First-principles data

IrPt3Si4 [Pm], -2% uniaxial strain along [001]; DFT (PBEsol); density of states within about 0.2 eV of the Fermi level 0.218 states/eV per atom; energy relative to the unstrained cell 4.293 meV/atom; uniaxial stress, positive in tension -4.538 GPa